{"formula": "PbSi3C2Ge2", "sg": "Pm, #6", "xc": "PBE", "mean distance from the Pb site to its first shell of neighbours [Å]": 2.509}